formula & space group & case & method & remark & result \\
\hline
copper vanadium oxide (Cu15V9O32) & C2/m, No. 12 & - & r2SCAN & - & energy of formation -1.66 eV per atom \\
Sr4Sm4Ga3AlO16 & P1, No. 1 & - & r2SCAN & - & holes' distance to the next band at their edge 0.07 eV \\
barium tin oxide (BaSnO) & P4/nmm, No. 129 & (103) face & r2SCAN+rVV10 & perhaps lowered by a distortion & surface energy 0.41 J/m² \\
Ti3B8O6N8 & P21, No. 4 & neutral vacancy on the N sublattice (V_N) & r2SCAN & - & change of the net moment by a vacancy 1 μB \\
Sr3LaAl8 intermetallic & Cmcm, No. 63 & - & r2SCAN & the magnetic order is undecided & net moment 0.05 μB per atom \\
cesium nitrite & P42/ncm, No. 138 & - & r2SCAN & - & volume 19.9 Å³ per atom \\
scandium nitride (Sc8N7) & Fm-3m, No. 225 & - & r2SCAN & - & volume 12.2 Å³ per atom \\
Li12Cu5MgAl15Se7S25 & P1, No. 1 & - & r2SCAN & - & energy of formation -1.26 eV per atom \\
ScNiCu2 intermetallic & Pmmn, No. 59 & - & r2SCAN, from the Fermi surface & - & mean plasma frequency 4.53 eV \\
Zr21Si6C6N22 & P-3m1, No. 164 & - & r2SCAN & - & bulk modulus 253 GPa \\
LiLa2LuSi2O8F2 & P21, No. 4 & - & r2SCAN, at 300 K with vibrations & - & volume at 300 K with vibrations by r2SCAN 12.94 Å³ per atom \\
CdIn4As4Te & I-4, No. 82 & - & r2SCAN+rVV10 & - & energy of formation -0.35 eV per atom \\
Rb3BO3 & Cmcm & - & r2SCAN & - & energy of formation -2.04 eV per atom \\
MgAl3 intermetallic & P63/mmc, No. 194 & - & r2SCAN & - & energy of formation 0.03 eV per atom \\
AlSiO3 (10-10) & P-31m, No. 162 & - & r2SCAN & - & ionization potential 6.10 eV \\
tantalum tungsten silicide (TaWSi) & P-62m, No. 189 & (0001) face & r2SCAN & on the Ta3Si side of (0001), next to Ta & barrier to splitting gaseous CH4 in r2SCAN 0.26 eV; barrier to splitting adsorbed CH4 in r2SCAN 0.52 eV; transition-state energy for splitting CH4 in r2SCAN 0.26 eV; energy of CH4's fragments side by side in r2SCAN -1.14 eV \\
ZnBeS2 & P41212 & - & HSE06 & - & calculated least direct gap 4.60 eV; density 3.25 g/cm³; energy above competing phases 67 meV/atom \\
magnesium cadmium telluride (Mg2CdTe3) & P42/mmc, No. 131 & (211) face & r2SCAN+rVV10 & - & surface energy 0.26 J/m² \\
Bi7SbO12 & P1, No. 1 & - & G0W0 with spin-orbit coupling & - & calculated band gap 2.67 eV \\
orthorhombic CaHfO3 & Pnma & interstitial He & r2SCAN & in a cell of 20 atoms & binding energy of one added He atom -1.57 eV; volume that one added He atom takes up 5.7 Å³ \\
Ba2Bi intermetallic & I4/mmm, No. 139 & - & r2SCAN+rVV10 & - & net moment 0.00 μB per atom \\
Mn4Ir5Au3Al2 intermetallic & P4mm, No. 99 & - & r2SCAN & - & volume 14.7 Å³ per atom \\
eta′-Cu6Sn5 (100) & - & - & RPBE & - & work function 4.25 eV \\
potassium tungsten oxide (KWO3) & P63/mmc, No. 194 & - & r2SCAN & - & density 6.94 g/cm³; energy above competing phases 57 meV/atom; cohesive energy 5.74 eV/atom; states at Fermi level 0.18 per eV per atom \\
tantalum niobium telluride (Ta4Nb3Te14) & P3, No. 143 & - & r2SCAN+rVV10 & - & energy of formation -0.46 eV per atom \\
gallium aluminum sulfide (GaAlS3) & Cmc21, No. 36 & - & r2SCAN+rVV10 & - & net moment 0.00 μB per atom \\
aluminum vanadium oxide (Al3VO6) & Pna21, No. 33 & - & r2SCAN & - & energy of formation -3.10 eV per atom \\
RbGa3 intermetallic & I-4m2, No. 119 & - & r2SCAN+rVV10 & - & bulk modulus 40 GPa \\
Li3Ti3V5Co8Si8 & R3m, No. 160 & - & r2SCAN & - & density 5.55 g/cm³; energy above competing phases 23 meV/atom \\
Sr2Ca3V3O13 & P-6 & - & r2SCAN+U & - & density 3.60 g/cm³; energy above competing phases 17 meV/atom \\
lead hafnium oxide (Pb7Hf3O20) & Cmmm, No. 65 & - & r2SCAN+rVV10 & - & volume 13.5 Å³ per atom \\
titanium gallium oxide (Ti6Ga2O) & Fm-3m, No. 225 & H interstitial defect (H_i) & the study of a defect (r2SCAN, against HSE06's band edges) & - & defect's formation energy in mid-gap, under the growth that favours it -0.13 eV \\